Simulation summary

r2SCAN run on cubic Sc₂Ni (space group Fd3̄m, #227), (111) surface plane, terminated by a half layer of Sc, with 3 Sc beneath finished: electron work function = 2.84 eV
r2SCAN run on MoFe2B4 (space group Immm), (001) surface, ending in Fe over B finished: electron work function = 4.21 eV
r2SCAN run on Sr3MgIrO6 (space group R-3c), (10-11) surface, ending in Sr over O finished: electron work function = 3.01 eV
r2SCAN run on cubic BaMoO₃, (110) surface plane, terminated by a half layer of O, with BaMoO beneath finished: electron work function = 3.71 eV
r2SCAN run on orthorhombic Y₂Ni₂Sn (space group Immm, #71), (101) surface plane, terminated by a half layer of Y, with Sn beneath finished: electron work function = 3.66 eV
r2SCAN run on cubic trinickel tetrasulfide (Ni₃S₄) (space group Fd3̄m, #227), (110) surface plane, terminated by a half layer of S, with a half layer of Ni, a half layer of S and Ni₂S₂ beneath finished: electron work function = 5.51 eV
r2SCAN run on tetragonal SrGa₄ (space group I4/mmm, #139), (112) surface plane, Ga-terminated, with SrGa₂ beneath finished: electron work function = 3.76 eV
r2SCAN run on rhombohedral Ni₃AuSi₆ (space group R3̄m, #166), (011̄2) surface plane, Si-terminated, with Si and NiSi beneath finished: electron work function = 4.93 eV
r2SCAN run on monoclinic PdAuF₄ (space group C2/c, #15), (010) surface plane, terminated by 2 F, with 2 Au beneath finished: electron work function = 8.21 eV
r²SCAN+rVV10 run on rhombohedral La₈GeAs₃Se₄ (space group R3̄m, #166), (011̄2) surface plane, La₄As₂Se₂-terminated, with La₄GeAsSe₂ beneath finished: electron work function = 2.74 eV
r2SCAN run on tetragonal Mn₃Co₄Ge (space group I4/mmm, #139), (114) surface plane, Mn₃Co₄Ge-terminated, with Mn₃Co₄Ge beneath finished: electron work function = 4.43 eV
r2SCAN run on orthorhombic Ca₃Ga₄ (space group Immm, #71), (101) surface plane, Ca-terminated, with Ca and Ga beneath finished: electron work function = 2.37 eV
r2SCAN run on cubic Sr₃Ir₄Sn₄ (space group I4̄3m, #217), (211) surface plane, SrIrSn-terminated, with 2 Ir beneath finished: electron work function = 2.92 eV
r2SCAN run on rhombohedral Mn₃CrS₆ (space group R3̄, #148), (0001) surface plane, terminated by a half layer of Cr, with 3 S beneath finished: electron work function = 4.60 eV
r2SCAN run on orthorhombic Mn₅Co₃ (space group Cmmm, #65), (110) surface plane, terminated by a half layer of Mn, with Co beneath finished: electron work function = 3.89 eV
r2SCAN run on Ca2PtRhO6 (space group C2/m), (001) surface, ending in O over Pt finished: electron work function = 5.98 eV
r2SCAN run on stannite Cu2MnSnSe4 (space group I-42m), (110) surface, ending in Cu2Se2 over MnSnSe2 finished: electron work function = 5.45 eV
r2SCAN run on Heusler Ni2ZrGa (space group Fm-3m), (111) surface, ending in half a plane of Ga over Ni finished: electron work function = 4.79 eV
r2SCAN run on tetragonal FeSb₂O₆ (space group P4₂/mnm, #136), (001) surface plane, SbO₂-terminated, with SbO₂ beneath finished: electron work function = 5.60 eV
r2SCAN run on orthorhombic YNiC₂ (space group Amm2, #38), (111) surface plane, Ni-terminated, with Y beneath finished: electron work function = 3.19 eV
r2SCAN run on tetragonal SrPd₂Al₉ (space group I4₁/amd, #141), (100) surface plane, terminated by a half layer of SrPdAl, with 2 Al beneath finished: electron work function = 3.57 eV
r2SCAN run on hexagonal Nd₂Zn₆Ge₃ (space group P6̄2m, #189), (112̄1) surface plane, terminated by a half layer of Zn, with Ge beneath finished: electron work function = 4.45 eV
r2SCAN run on orthorhombic Y₅Rh₂In₄ (space group Pbam, #55), (110) surface plane, In-terminated, with Y beneath finished: electron work function = 3.27 eV
r2SCAN run on tetragonal V₃Cr₂Ga (space group P4/mmm, #123), (100) surface plane, terminated by a half layer of V, with Cr₂Ga beneath finished: electron work function = 3.56 eV
r2SCAN run on perovskite-type TmRh₃B, (110) surface plane, terminated by 2 Rh, with TmRhB beneath finished: electron work function = 4.15 eV
r²SCAN+rVV10 run on hexagonal La₂Fe₂I (space group P6₃/mmc, #194), (0001) surface plane, terminated by a half layer of I, with La beneath finished: electron work function = 3.82 eV
r2SCAN run on tetragonal AlV₂O₄ (space group I4₁/amd, #141), (001) surface plane, Al-terminated, with V₂O₄ beneath finished: electron work function = 4.90 eV
r²SCAN+rVV10 run on orthorhombic Ag₂CrTe₄ (space group Imma, #74), (011) surface plane, terminated by a half layer of Ag, with Ag and 2 Te beneath finished: electron work function = 5.01 eV
r2SCAN run on Ti4NiC2 (space group Cmcm), (010) surface, ending in Ti over Ni finished: electron work function = 3.50 eV
r2SCAN run on hexagonal YCuIn (space group P6̄2m, #189), (0001) surface plane, Y₃Cu-terminated, with Cu₂In₃ beneath finished: electron work function = 3.15 eV
r2SCAN run on tetragonal SrMgIn₃ (space group I4̄m2, #119), (101) surface plane, terminated by a half layer of Sr, with In beneath finished: electron work function = 3.30 eV
r2SCAN run on Y2RuZn (space group P4/mmm), (100) surface, ending in 2 Y over RuZn finished: electron work function = 3.20 eV